HfO2 (Pca21), Al on Hf's site, charge 0, spin 1/2, about C1 symmetry, nucleus: O with 1 Al at 1.97 Å and 2 Hf at 2.36 to 2.44 Å, with the most spin; DD-PBE0 on HSE06 geometries (remark: a lower, rearranged state exists; the electron may be partly the host's own); ¹⁷O Fermi contact term: -47.1 MHz; electron–nuclear dipolar coupling constant T for ¹⁷O (A∥ = A_iso + 2T): -121 MHz; ¹⁷O quadrupole coupling constant: -12.9 MHz; spin density integrated over the atom's Voronoi cell: 0.801 electrons
HfZrO4 (Pc), interstitial N, polar orthorhombic phase, Hf and Zr in alternate (001) planes, charge -2, spin 1/2, about C1 symmetry, nucleus: Zr with 1 N at 2.11 Å and 7 O at 2.14 to 2.61 Å, 2.11 Å from the atom with the most spin; DFT-HSE06 (remark: this charge is never the stable one); ⁹¹Zr nuclear quadrupole coupling constant (NQCC): 39.7 MHz; η: 0.20; spin density integrated over the atom's Voronoi cell: -0.005 electrons; Ns↑ − Ns↓ in the atom's PAW sphere: -0.002 electrons; d-orbital spin population in the atom's PAW sphere: -0.003 electrons; f-orbital spin population in the atom's PAW sphere: 0.001 electrons
melt-quenched amorphous InGaZnO4 (quench rate 270 K/ps), O atom (bonded to 1 In, 1 Ga and 2 Zn at 1.87 to 2.30 Å), defect-free quenched configuration #5; HSE06 on r²SCAN geometries (remark: such values missed their lab check; a learned potential made the glass); electric quadrupole coupling constant C_Q of the O-17 nucleus: -2.36 MHz
the reaction HBr* + O* → OH* + Br* on Si-terminated Mo3Si(110); rev-vdW-DF2 (remark: not checked against measurements); surface reaction energy ΔE, each adsorbate in its own cell: -1.02 eV
MoO2Br2 on CH3-precovered Mo(110) (7.1 CH3/nm²), surface cell area 1.12 nm²; RPBE//rev-vdW-DF2 (remark: the same calculation in rev-vdW-DF2 missed its lab check on clean surfaces; it may split as it lands); change in adsorption energy relative to the clean surface (positive = weaker binding): 2.82 eV
dissociative electron ionisation of an isolated CH2I2 molecule giving neutral CHI2, H⁺ and 2 outgoing electrons; PBE0-D3(BJ)//ωB97X-D3(BJ); thermochemical onset at 0 K: 17.56 eV
gaseous TiCpBr3⁻, doublet, anion of: tribromo(cyclopentadienyl)titanium; ωB97X-D3(BJ); min. Hirshfeld spin on one Br atom: 0.02; maximum Hirshfeld spin population on a single Br atom: 0.04
SiH2I* → SiHI* + H* on the Si-terminated C54-TiSi2(111) surface; harmonic transition-state theory on rev-vdW-DF2 (remark: this method missed its lab check on barriers); log10(k1/s⁻¹), forward step, T = 200 °C: 9.6; log10(k1/s⁻¹), forward step, T = 300 °C: 10.1; log10(k1/s⁻¹), forward step, T = 400 °C: 10.5; log10 of the site-normalized backward rate constant in s⁻¹ at unit coverages, 300 °C: 8.8
hydrogenated amorphous silicon carbide (SiC:H) with 42% H (modelled as Si40C44H60), reaction Si-C + H2O → Si-OH + H-C of one molecule with one Si-C bond, at one 1.92 Å bond picked for a low transition state, with the attacked Si bonded to 1 H and 3 C, and the leaving C to 4 Si at angles of 82°, 110° and 130° to the bond; transition-state theory on r²SCAN+rVV10 (remark: not checked against measurements; the glass is a bond-switching model; rough, as the saddle's unstable mode wasn't resolved; no tunnelling or back reaction); log10 of the pre-exponential factor in s⁻¹ at 25 °C, including the zero-point contribution: 12.4; common logarithm of the rate constant in s⁻¹ at T = 400 °C, given a molecule neighboring the bond: 5.2; base-10 logarithm of the per-bond reaction rate in s⁻¹ under equilibrium with the gas phase (p = 1 bar, T = 400 °C): -2.7; log10 of the pre-exponential factor in s⁻¹ at 400 °C, including the zero-point contribution: 12.4; common logarithm of the rate constant in s⁻¹ at T = 900 °C, given a molecule neighboring the bond: 8.2; base-10 logarithm of the per-bond reaction rate in s⁻¹ under equilibrium with the gas phase (p = 1 bar, T = 900 °C): 0.8
diffusion of the Al self-interstitial along the coincidence interface of Al3Sc(111) with N-terminated WC-type TaN(0001), matched at 1:4 surface cells, rotated by 0°, TaN strained by -1.6% and -1.6%; DFT-r2SCAN (remark: this method missed its lab check; an idealized interface); migration energy along [10-1]: 0.18 eV; migration energy along [-12-1]: 0.18 eV; excess migration barrier over bulk for the easiest direction: 0.10 eV; migration barrier in the easiest direction minus the bulk's, plus the segregation energy: -0.52 eV
CCHCHCHC(C)CHC on CN-precovered Ru(0001) (2.0 CN/nm²), surface cell area 1.02 nm²; rev-vdW-DF2; minimum adsorbate–surface C–Ru distance: 1.97 angstrom; longest C–C bond in the adsorbed species: 1.49 angstrom
wurtzite GaN alloyed with Mg and Hf at 25% and 25% of the cation sites, respectively, fully relaxed, single Ga24Mg12Hf12N48 SQS; DFT-HSE06 (remark: the same calculation in r2SCAN+rVV10 missed its lab check); εxx^∞ (x ⊥ c): 5.24; extraordinary component of the high-frequency dielectric tensor, E ∥ c: 5.44